Computed values

DFT (LDA) gives LaNbB4 [P6/mmm] a mean atomic volume of 10.8 A^3/atom.
optPBE-vdW gives Y3O [P6322] a mean atomic volume of 23.4 A^3/atom.
r2SCAN+D3(BJ) gives CS2 [Pbcn] a mean atomic volume of 26.1 A^3/atom.
SevenNet-0 (machine-learned potential) gives TiHf5NiPt [Pmm2] a mean atomic volume of 18.6 A^3/atom.
r2SCAN+rVV10 predicts that GeAs2Te4 [R3m] (R3m order with 30% unlike pairs) has a mean atomic volume of 27.9 A^3/atom.
PET-OMat-S (machine-learned potential) predicts that Ba2IrAl [R3m] has a mean atomic volume of 36.7 A^3/atom.
DFT-PBEsol predicts that RuIrNi3Al5 [P4mm] (+1% biaxial strain in the (001) plane) has a mean atomic volume of 12.5 A^3/atom.
r2SCAN+rVV10 predicts that Ge4SeTe3 [Pm] (+1.6% uniaxial strain along [100]) has a mean atomic volume of 26.9 A^3/atom.